DFT-HSE06 run on Ag2CuSbSe4 (space group I-42m) finished: computed bandgap energy = 0.3 eV
DFT-r2SCAN run on AgCa2N (space group Cmcm) finished: E_form = -0.7 eV/atom
r2SCAN+rVV10 run on NaNb2RbSe4 (space group R3m) finished: modulus of rigidity = 43 GPa, elastic modulus (E) = 107 GPa
Boltzmann equation in PET-MAD, on a structure that the potential relaxed and DFT didn't run on 3C-silicon carbide (space group F-43m), temperature: 300 finished: wave-like tunneling fraction of κL at room temperature from the Boltzmann transport equation with a machine learning potential = 1.19 %, four-phonon scattering fraction for heat-carrying phonons at room temperature (BTE, MLIP) = 1.8 %, κ-weighted median phonon MFP (MLIP, BTE, 300 K) = 531.8 nm, κL along a at room temperature (MLIP, BTE) = 471.87 W/(m K), κ_lat along the b axis at room temperature from the phonon Boltzmann equation with a machine-learned potential = 471.87 W/(m K), lattice thermal conductivity along the c axis at room temperature (BTE, MLIP) = 471.87 W/(m K); vs measured: thermal conductivity = 490 W/(m K) (β (3C), single crystal, 300 K), thermal conductivity = 4.9 W/(cm K) (β)
r2SCAN+U run on Cu4O8Sr3 (space group P2_1/c) finished: atomic volume = 14 Å3/atom
DFT-HSE06 run on AlBNP (space group R3m) finished: computed bandgap energy = 1.6 eV
r2SCAN+U, of the electrons alone, at long wavelengths run on RhVO4 (space group P43) finished: refraction index = 3.655, birefringence = 0.291
r2SCAN+U run on AgCuO4Rh2 (space group R-3m) finished: modulus of rigidity = 42 GPa, elastic modulus (E) = 116 GPa